Computed values

cubic scandium aluminate (space group Pm3̄m, #221) was studied in evGW0, where its calculated band gap equals 3.77 eV.
kagome-staircase manganese orthovanadate (double counting: fixed, bands: pbesol, kelvin: 600) was studied in PBEsol+DMFT at 600 K with a fixed double counting, where its magnetic ions' share of the states at the poorer edge of the gap by DMFT, taken as 0 if there is no gap or a wide band sets it equals 2 %.